First-principles data

* Hg4PbSiP4 (Amm2, orthorhombic), at a pressure of 4 GPa: r2SCAN electronic DOS in a window of about ±0.2 eV centered on the Fermi energy 0.320 states/eV per atom
* Ti2CN (R-3m): PBE electronic DOS in a window of about ±0.2 eV centered on the Fermi energy 0.323 states/eV per atom, mean Fermi speed 6.125 10⁵ m/s
* SnMoSe2Te2, sheet: PBEsol electronic DOS in a window of about ±0.2 eV centered on the Fermi energy 0.422 states/eV per atom
* Ni3CuBi2 (P-6m2, hexagonal): PBE electronic DOS in a window of about ±0.2 eV centered on the Fermi energy 0.666 states/eV per atom
* HfZr3WC5 (R3m, rhombohedral), +1.5% [11-20] uniaxial strain: PBEsol electronic DOS in a window of about ±0.2 eV centered on the Fermi energy 0.234 states/eV per atom, E_strained − E_unstrained 3.607 meV atom⁻¹, σ (uniaxial, tension positive) 6.368 GPa
* TaAg (P4/nmm, tetragonal), lattice parameters set to ZrAg values: PBEsol electronic DOS in a window of about ±0.2 eV centered on the Fermi energy 0.875 states/eV per atom, mean Fermi speed 3.973 10⁵ m/s
* Ce2InO2 (I4/mmm, tetragonal): revPBE electronic DOS in a window of about ±0.2 eV centered on the Fermi energy 1.446 states/eV per atom
* FeCoSi4 (R-3m): LAK electronic DOS in a window of about ±0.2 eV centered on the Fermi energy 0.554 states/eV per atom
* Ti6GaPb (P-6m2, hexagonal), at a pressure of 2 GPa: PBEsol (remark: doubtful) electronic DOS in a window of about ±0.2 eV centered on the Fermi energy 0.855 states/eV per atom
* ordered MnP0.5As0.5 (P-6m2, hexagonal): PBEsol electronic DOS in a window of about ±0.2 eV centered on the Fermi energy 0.802 states/eV per atom, mean Fermi speed 3.094 10⁵ m/s, spin polarization ratio near the Fermi energy -19.79 %, largest on-site spin moment 2.089 μB
* FeCoPdNi (Pmmm, orthorhombic): r2SCAN electronic DOS in a window of about ±0.2 eV centered on the Fermi energy 0.441 states/eV per atom, mean Fermi speed 4.819 10⁵ m/s, spin polarization ratio near the Fermi energy -37.27 %, largest on-site spin moment 3.109 μB
* WRe2 (Fmmm): r2SCAN electronic DOS in a window of about ±0.2 eV centered on the Fermi energy 0.797 states/eV per atom, mean Fermi speed 7.461 10⁵ m/s
* B2 cobalt aluminide, at a pressure of 15 GPa: LDA electronic DOS in a window of about ±0.2 eV centered on the Fermi energy 0.353 states/eV per atom, mean Fermi speed 3.643 10⁵ m/s
* titanium disulfide (P-3m1, trigonal), +1.5% [11-20] uniaxial strain: GFN1-xTB (tight binding) (remark: doubtful: it relaxed to a cell whose proportions differ from the given one's by over 8%) electronic DOS in a window of about ±0.2 eV centered on the Fermi energy 0.376 states/eV per atom, mean Fermi speed 0.990 10⁵ m/s, E_strained − E_unstrained 1.461 meV atom⁻¹, σ (uniaxial, tension positive) 1.361 GPa
* TiWSi4 (F222, orthorhombic): r2SCAN electronic DOS in a window of about ±0.2 eV centered on the Fermi energy 0.286 states/eV per atom
* NiAs-type scandium monotelluride (P63/mmc, hexagonal), starting model isostructural with NiAs: r2SCAN electronic DOS in a window of about ±0.2 eV centered on the Fermi energy 0.688 states/eV per atom, mean Fermi speed 3.793 10⁵ m/s